[PBE+U] orthorhombic KMn3F7 [Imma, No. 74]: ΔHf = -2.95 eV per atom
[GGA-PBE] hexagonal ScV6Sn6 [P6/mmm, No. 191]: ΔHf = -0.20 eV per atom
[GGA-PBEsol] Rb4CrS4 [P-43m]: ΔHf = -0.95 eV per atom
[MACE-MPA-0 (machine-learned potential)] CdHgZn2S4 [P3m1]: ΔHf = -0.57 eV per atom
[RPBE] cubic Ni4TiSiO8 [F-43m, No. 216] (remark: doubtful: it includes the strain energy of another functional's geometry): ΔHf = -1.44 eV per atom
[TPSS] trigonal BiAlPAs [P3m1, No. 156]: ΔHf = -0.11 eV per atom
[SevenNet-l3i5 (machine-learned potential)] HfZrTi2O8 [Pm]: ΔHf = -3.18 eV per atom
[GGA-PBEsol] SrAl2HfO6 [I-42m]: ΔHf = -3.15 eV per atom
[DFT-LDA] InSc5N6 [P-3m1]: ΔHf = -1.95 eV per atom
[DFT-LDA] PbSb2Nb2O9 [I4/mmm] (remark: doubtful: it includes the strain energy of another functional's geometry): ΔHf = -2.35 eV per atom
[AM05] rhombohedral Sn3Si4Ge7 [R3m, No. 160], R3m-ordered, unlike-pair fraction 43%: ΔHf = 0.08 eV per atom
[r²SCAN] AlCu [Pm-3m]: ΔHf = -0.17 eV per atom; vs lab value: AlCu (η2, C2/m): formation enthalpy -39.9 kJ/mol
[MACE-MPA-0 (machine-learned potential)] trigonal ordered Hg0.25Mg0.75S0.5Se0.5 [P3m1, No. 156]: ΔHf = -1.02 eV per atom
[MACE-MPA-0 (machine-learned potential)] MnNi6Pt [P4/mmm]: ΔHf = -0.08 eV per atom
[GGA-PBEsol] cubic ZrO2 [Fm-3m]: ΔHf = -3.52 eV per atom; vs lab value: ZrO2 (phase not stated): formation enthalpy -1097 kJ/mol (298 K)
[DFT-LDA] rhombohedral SrMgO2 [R-3m, No. 166]: ΔHf = -2.93 eV per atom